a single W adatom on Cu(111) with Ta in a quarter of its top layer was studied in PBEsol (remark: the same calculation in r2SCAN+rVV10 missed its lab check on metal adatoms; the adatom is metastable, as it's lower once it enters or rearranges the surface; the adatom is partly embedded, or the surface buckles under it; the added element's arrangement is assumed), where its adsorption energy relative to the free atom (negative = bound) equals -5.574 eV.

Within rev-vdW-DF2, Sb_1 on monolayer MoSe<sub>2</sub> (remark: not checked against measurements; a closer site of lower spin may have been missed) is found to have an adsorption energy relative to the free atom (negative = bound) of -0.359 eV.

a single Co adatom on Pt(111) with a quarter monolayer of C was studied in PBEsol (remark: the same calculation in r2SCAN+rVV10 missed its lab check on metal adatoms; the added element's arrangement is assumed), where its adsorption energy relative to the free atom (negative = bound) equals -4.587 eV.

Within r2SCAN+rVV10, an isolated Sb adatom on W(110) (remark: not checked against measurements) is found to have an adsorption energy relative to the free atom (negative = bound) of -5.041 eV.